Calculated properties

r²SCAN gives Pr5Ga3 (I4/mcm) an electrons per atom (filled shells, Pr 5d) of 2.1, a band centre from the Fermi level (filled shells, Pr 5d) of -1.30 eV, an electrons per atom (filled shells, Ga 4s) of 1.2, a band centre from the Fermi level (filled shells, Ga 4s) of -5.79 eV, an electrons per atom (filled shells, Ga 4p) of 2.3 and a band centre from the Fermi level (filled shells, Ga 4p) of -1.24 eV.

r²SCAN+U gives KCeBr3 (C2/m) an electrons per atom (filled shells, K 3p) of 6.0, a band centre from the valence band top (filled shells, K 3p) of -15.26 eV, an electrons per atom (filled shells, Ce 5d) of 1.8, an electrons per atom (filled shells, Ce 4f) of 1.2, a band centre from the valence band top (filled shells, Ce 4f) of -1.22 eV and an electrons per atom (filled shells, Br 4p) of 5.5.

r²SCAN predicts that Ag3RhF6 (P2_1/c) has an electrons per atom (filled shells, Ag 4d) of 9.9, a band centre from the valence band top (filled shells, Ag 4d) of -1.42 eV, an electrons per atom (filled shells, Rh 4d) of 7.1, a band centre from the valence band top (filled shells, Rh 4d) of -1.94 eV, an electrons per atom (filled shells, F 2p) of 5.6 and a band centre from the valence band top (filled shells, F 2p) of -4.74 eV.

r²SCAN predicts that Fe2Ni5Pt2 (C2/m) has an electrons per atom (filled shells, Fe 3d) of 6.6, a band centre from the Fermi level (filled shells, Fe 3d) of -3.39 eV, an electrons per atom (filled shells, Ni 3d) of 8.8, a band centre from the Fermi level (filled shells, Ni 3d) of -2.21 eV, an electrons per atom (filled shells, Pt 5d) of 9.0 and a band centre from the Fermi level (filled shells, Pt 5d) of -4.07 eV.